Simulation summary

Ta6NbC7 (Immm, No. 71), +1% biaxial strain in the (010) plane by r²SCAN → longest distance from Ta to its first shell of neighbours 2.261 Å, strain normal to the (010) plane -0.298 %